DFT results

diamond cubic Si (Fd-3m), osmium interstitial defect (Os$_\text{i}$), charge +1, spin 1/2, about D2d symmetry, nucleus: Os with 10 Si at 2.45 to 2.75 Å, part of the defect and with the most spin by HSE06 (remark: transition-metal guests' couplings missed their lab check; sensitive to the k-mesh; much of the isotropic part may be the PAW potential's error; the PAW potential made test molecules' isotropic parts too large; the orbital term is left out, and may be large; the isotropic part lacks core polarization; in a test radical the isotropic part was over 25% off the all-electron value) => A$_{iso}$(¹⁸⁹Os) -154 MHz